Computed values

Within TASK, In on Hf's site near the interface of amorphous HfO2 on amorphous In2O3 (1.3 Å into the amorphous HfO2 from interface 1, at a site bonded to 6 O) (remark: one site in one model; involves a charge at which the stack's own anions bond to each other; not converged with the cell's size; the same calculation in HSE06 missed its lab check) is found to have a transition level above valence band of amorphous In2O3 (+1/-1) of 0.62 eV.